DFT results

Compound, Symmetry, Functional, Remark, Average electron effective mass [m0]
Hf2Se5S, Pm, r2SCAN+D3(BJ), doubtful, 0.40